compound, symmetry, case, method, calculated smallest direct gap [eV]
Ag2 In2 S3 Se1, C2, -, r2SCAN+D3(BJ)-ATM, 0.739
Mg1 O2 Pb1, -, "nanosheet, under an in-plane biaxial strain of +4%", DFT (PBEsol), 1.608